Simulation summary

HSE06 hybrid DFT predicts that La4Al3 in R-3 has a formation energy of -0.34 eV atom⁻¹. r2SCAN meta-GGA gives Hf3Pd2In3 in P-62m a formation energy of -0.51 eV atom⁻¹. DFT (PBEsol) predicts that MgGe2 in I4/mmm has a formation energy of 0.02 eV atom⁻¹. MACE-MPA-0 (machine-learned potential) gives Al2CO in R-3m a formation energy of -1.25 eV atom⁻¹. HSE06 hybrid DFT gives Ti3PbO in Pm-3m a formation energy of -1.09 eV atom⁻¹. r2SCAN+rVV10 predicts that SrPbO2 in P-3m1 (remark: doubtful: it includes the strain energy of another functional's geometry) has a formation energy of -2.06 eV atom⁻¹. DFT (PBEsol) predicts that Hf3AgCu2Zn3 in P-62m has a formation energy of -0.19 eV atom⁻¹. PBEsol+D3 gives Rb2K2MgP2 in R-3m a formation energy of -0.40 eV atom⁻¹.